Calculated properties

C15 TaV2 [Fd-3m, cubic], Sb on the vanadium site, substituted fraction x = 1/16 by MS-B86bl → density of states N(E) averaged over approximately EF ± 0.4 eV 0.932 states/eV per atom
Ca4PdAg [P4/mcc], Pt substituting for Pd, 1 in 4 by DFT-PBEsol → density of states N(E) averaged over approximately EF ± 0.4 eV 0.700 states/eV per atom
Al4Ge2Mg2Rh [C2/m, monoclinic], Sn on the Al site, substituted fraction x = 1/16 by DFT (r2SCAN) → density of states N(E) averaged over approximately EF ± 0.4 eV 0.214 states/eV per atom
CaLaO6Ti2 [R32, rhombohedral] by DFT (r2SCAN) → density of states N(E) averaged over approximately EF ± 0.4 eV 0.291 states/eV per atom
Cu4RhTa [F-43m, cubic] by HSEsol → density of states N(E) averaged over approximately EF ± 0.4 eV 0.210 states/eV per atom
Al2LaY [P4/mmm, tetragonal], Pb on the Al site, substituted fraction x = 1/16 by HSE12 → density of states N(E) averaged over approximately EF ± 0.4 eV 0.333 states/eV per atom
MgLaNi2Si2 [C2/m], Co substituting for Ni, 1 in 8 by DFT (LDA) → density of states N(E) averaged over approximately EF ± 0.4 eV 0.602 states/eV per atom
Sb2SeY3 [P-3m1, trigonal] by hybrid DFT (HSE06) → density of states N(E) averaged over approximately EF ± 0.4 eV 0.257 states/eV per atom
GaRu [P4/mmm, tetragonal], neutral Ru-on-Ga antisite defect, (001)-oriented, in-plane biaxial strain of -1.5%, supercell size 32 atoms by SOGGA11 → density of states N(E) averaged over approximately EF ± 0.4 eV 0.874 states/eV per atom
In3Te4 [R-3m] by r²SCAN+D3(BJ) → density of states N(E) averaged over approximately EF ± 0.4 eV 0.220 states/eV per atom
Al8CuMoTa [Cm, monoclinic] by optB88-vdW (remark: doubtful: the average over energy may be far from the value at the Fermi level itself, and can even change the other way) → density of states N(E) averaged over approximately EF ± 0.4 eV 0.252 states/eV per atom
Zr6Bi2As [P31m] by DFT (LDA) → density of states N(E) averaged over approximately EF ± 0.4 eV 0.863 states/eV per atom
AlCo4Fe3 [P4/mmm, tetragonal], Cd on the Al site, substituted fraction x = 1/4 by DFT-PBEsol → density of states N(E) averaged over approximately EF ± 0.4 eV 0.644 states/eV per atom, total magnetic moment per cell 56.13 μB, maximum local spin moment 2.785 μB
DyFeSi [P4/nmm] by DFT-PBEsol → density of states N(E) averaged over approximately EF ± 0.4 eV 2.240 states/eV per atom, degree of spin polarisation around EF -65.85 %, maximum local spin moment 4.704 μB
Al2CoTi2 [I4mm, tetragonal], neutral Al vacancy (4-fold site), simulation box of 25 atoms by r²SCAN+rVV10 → density of states N(E) averaged over approximately EF ± 0.4 eV 0.792 states/eV per atom
Ti5WZn2 [I4/mmm, tetragonal], Nb on the Ti site (next to 8 Ti, 2 W and 4 Zn), substituted fraction x = 1/20 by r²SCAN+SOC → density of states N(E) averaged over approximately EF ± 0.4 eV 1.189 states/eV per atom
GaSc2Zn [Fm-3m, cubic] by DFT (LDA) → density of states N(E) averaged over approximately EF ± 0.4 eV 0.663 states/eV per atom
La2Pt2Sc [P4/mbm, tetragonal], Co on the Pt site, substituted fraction x = 1/12 by MS0 → density of states N(E) averaged over approximately EF ± 0.4 eV 0.947 states/eV per atom
GaIr2SnSr [P4/nmm, tetragonal], neutral Ir vacancy (4-fold site), simulation box of 30 atoms by DFT (LDA) → density of states N(E) averaged over approximately EF ± 0.4 eV 0.502 states/eV per atom
B4RuU [Cmmm, orthorhombic], neutral B vacancy (site 2 of 3), simulation box of 24 atoms by hybrid DFT (HSE06) → density of states N(E) averaged over approximately EF ± 0.4 eV 0.237 states/eV per atom, degree of spin polarisation around EF 8.68 %, total magnetic moment per cell 7.345 μB, maximum local spin moment 1.618 μB
BaSrLa8Mg2 [I4/mmm] by DFT (r2SCAN) → density of states N(E) averaged over approximately EF ± 0.4 eV 1.320 states/eV per atom, SrLa4Mg–BaLa4Mg mixing energy (P4/mmm endmembers as reference) 1.483 meV atom⁻¹
AlScZr [I4mm, tetragonal], Ta on the Zr site, substituted fraction x = 1/9 by HSE12s → density of states N(E) averaged over approximately EF ± 0.4 eV 0.577 states/eV per atom
Y3Zn4Al7 [C2/m], Hg substituting for Zn (9-fold site), 1 in 12 by optB88-vdW → density of states N(E) averaged over approximately EF ± 0.4 eV 0.371 states/eV per atom
CoHf6Zn2 [P-62m, hexagonal], Nb on the Hf site (13-fold site), Nb doping level: 16.7% by MN15-L → density of states N(E) averaged over approximately EF ± 0.4 eV 1.062 states/eV per atom
Al6Ba5 [P-6m2, hexagonal], neutral Ba vacancy (16-fold site), simulation box of 33 atoms by hybrid DFT (HSE06) → density of states N(E) averaged over approximately EF ± 0.4 eV 0.618 states/eV per atom
GeNbRu3Si2Ta2 [Amm2, orthorhombic] by DFT-PBEsol → density of states N(E) averaged over approximately EF ± 0.4 eV 0.639 states/eV per atom, highest Γ-point phonon frequency of the simulation cell 411.4 1/cm
V2W2CN3 [Fmm2], O substituting for N (next to 4 V and 2 W), 1 in 9 by DFT (LDA) → density of states N(E) averaged over approximately EF ± 0.4 eV 0.394 states/eV per atom
C3TaTiV [P3m1, trigonal], neutral C vacancy (next to 3 Ta and 3 Ti), simulation box of 24 atoms by hybrid DFT (HSE06) → density of states N(E) averaged over approximately EF ± 0.4 eV 0.302 states/eV per atom
ordered BaGa1.5Al0.5 [Fmmm, orthorhombic], neutral Ba self-interstitial, simulation box of 24 atoms by DFT-PBEsol → density of states N(E) averaged over approximately EF ± 0.4 eV 0.584 states/eV per atom
Co3MoRu6 [P3m1, trigonal], Au on the Ru site (site 4 of 6), Au doping level: 4.17% by DFT (r2SCAN) → density of states N(E) averaged over approximately EF ± 0.4 eV 0.925 states/eV per atom, degree of spin polarisation around EF -18.60 %, total magnetic moment per cell 21.62 μB, maximum local spin moment 1.960 μB
ordered Hf0.5Ti1.5Cu [P4mm, tetragonal], neutral Cu vacancy (13-fold site), simulation box of 24 atoms by r²SCAN+rVV10+SOC → density of states N(E) averaged over approximately EF ± 0.4 eV 0.693 states/eV per atom
Pt2Si3 [P63/mmc] by DFT (r2SCAN) → density of states N(E) averaged over approximately EF ± 0.4 eV 0.255 states/eV per atom